Q: What does PBEsol give for ordered Zr0.75Ti0.25N (R-3m)?
A: The magnetization M is 0.0 μ_B/atom.

Q: What does r2SCAN give for Mn3Fe2Si3 (P63/mcm)?
A: The magnetization M is 1.6 μ_B/atom.

Q: What does r²SCAN+rVV10 give for YBiSe3 (R3m)?
A: The magnetization M is 0.0 μ_B/atom.

Q: What does r2SCAN give for NdAgZn2 (Pnma) (remark: 4f moments left out)?
A: The magnetization M is 0.0 μ_B/atom.

Q: What does HSE06 give for ilmenite-type MgGeO3 (R-3)?
A: The magnetization M is 0.0 μ_B/atom.

Task: estimate the HSE06 result for AgS2 (Pa-3).
Answer: magnetization M 0.0 μ_B/atom

Q: What does r²SCAN+rVV10 give for CsAgTe3 (C2/c)?
A: The magnetization M is 0.0 μ_B/atom.

Task: estimate the r²SCAN+U result for Gd2CuO4 (I4/mmm).
Answer: magnetization M 0.0 μ_B/atom